Computed values

Calculations on Sb_Si (site 2 of 2) in HfSiC₂ [P3m1, no. 156] (1 in 8) with PBEsol yield a computed maximum gap around the Fermi energy of 0.808 eV and a computed HOMO-LUMO energy gap ΔE_HL of 0.000 eV.